Computed values

Formula, Symmetry, System, Method, Remark, Result
Ba2YZrO6, C2/m, "biaxial ε∥ = +2.4%, (001) plane", DFT-PBEsol, without LO-TO splitting, highest Γ-point phonon frequency 692 cm^-1
YPdGa2Al4, P4/mmm, -, DFT-HSE06, -, mean density of states in a window of roughly ±0.2 eV centred on EF 0.148 states/eV per atom